DFT results

We ran DFT-r2SCAN on a neutral selenium monovacancy (VSe) (site 1 of 2) in Sn₅GeSe₆ (C2/m) (36-atom supercell) and found that its calculated gap between filled and empty levels is 0.000 eV.
We ran vdW-DF2 on a neutral palladium monovacancy (VPd) (site 3 of 5) in PtPd₁₂Sn₃ (P4/mmm) (32-atom supercell) and found that its calculated gap between filled and empty levels is 0.000 eV.
We ran vdW-DF3-opt1 on Ga₂Al₄As₃Sb₃ (P3m1) and found that its calculated gap between filled and empty levels is 0.000 eV.
When neutral antisite arsenic on the tin sublattice (AsSn) in K₂PbSnAs₂ (P3m1) (24-atom supercell) is calculated with DFT (LDA), the calculated gap between filled and empty levels is 0.000 eV.
When neutral interstitial fluorine (Fᵢ) in SrCu₂B₂O₆ (I4/mcm) (44-atom supercell) is calculated with HISS (remark: not the ground state), the calculated gap between filled and empty levels is 0.663 eV, the net spin moment of the cell is 7 μB and the largest spin moment on one atom is 0.804 μB.
We ran DFT-HSE06 on a substitutional arsenic impurity at the selenium site (AsSe) (next to 3 Al) in a sheet of InAlSe₃ (dopant: As, 2.78%) and found that its calculated gap between filled and empty levels is 0.000 eV.
When a substitutional arsenic impurity at the phosphorus site (AsP) in SrRuP₂O₈ (C2/m) (substituted fraction x = 1/6) is calculated with SCAN0, the calculated gap between filled and empty levels is 3.293 eV, the net spin moment of the cell is 6 μB and the largest spin moment on one atom is 1.613 μB.
When a substitutional chromium impurity at the germanium site (CrGe) in GeCu₂O₄ (C2/c) (substituted fraction x = 1/4) is calculated with DFT-HSE06, the calculated gap between filled and empty levels is 2.680 eV, the net spin moment of the cell is 2 μB and the largest spin moment on one atom is 1.648 μB.
When a substitutional arsenic impurity at the tellurium site (AsTe) (site 1 of 4) in AgInGa₄Te₈ (C2) (dopant: As, 6.25%) is calculated with DFT-HSE06, the calculated gap between filled and empty levels is 0.000 eV.
When a substitutional chlorine impurity at the selenium site (ClSe) (next to 1 Pb and 5 Sn) in PbSnSe₂ (P4/nmm) (dopant: Cl, 6.25%) is calculated with DFT-PBEsol, the calculated gap between filled and empty levels is 0.000 eV.
We ran DFT (LDA) on a substitutional bismuth impurity at the arsenic site (BiAs) (site 2 of 3) in ordered GaP₀.₁₂₅As₀.₆₂₅Sb₀.₂₅ (Pmm2) (substituted fraction x = 1/10) and found that its calculated gap between filled and empty levels is 0.035 eV.
When a substitutional chlorine impurity at the tellurium site (ClTe) (site 5 of 7) in MgCd₅ZnTe₇ (R3m) (substituted fraction x = 1/21) is calculated with DFT-HSE06, the calculated gap between filled and empty levels is 0.000 eV.
We ran DFT-PBEsol on a substitutional platinum impurity at the magnesium site (PtMg) (site 2 of 2) in Mg₂SiO₄ (P3̄m1) (dopant: Pt, 12.5%) and found that its calculated gap between filled and empty levels is 0.655 eV.
We ran DFT-HSE06 on a neutral Cu interstitial in MnSn4Te5 (I4) (30-atom cell) (remark: not the ground state; doubtful: the moment doesn't fit the electron count, so bands are partly filled on this k-mesh) and found that its calculated gap between filled and empty levels is 0.000 eV, its net spin moment of the cell is 15.5 μB and its largest spin moment on one atom is 4.639 μB.
When a neutral zinc monovacancy (VZn) (site 5 of 6) in MgZn₆Te₇ (R3m) (42-atom supercell) is calculated with DFT-r2SCAN, the calculated gap between filled and empty levels is 0.000 eV.
We ran DD-RSH-CAM on Ag substituting for Si in high-pressure clinoenstatite (MgSiO3) (C2/c) (1 in 8) and found that its calculated gap between filled and empty levels is 4.452 eV, its net spin moment of the cell is 1 μB and its largest spin moment on one atom is 0.932 μB.